According to r2SCAN, ZrBeB (space group Pmmm) has a net spin moment of 0.00 Bohr magnetons per atom.